DFT results

Ca2PdPtSn4 (Amm2, orthorhombic) / r2SCAN meta-GGA / palladium electric field gradient (EFG) asymmetry parameter 0.59 / principal EFG component V_zz at the Pt site -7.48 ×10²¹ V/m² / platinum electric field gradient (EFG) asymmetry parameter 0.35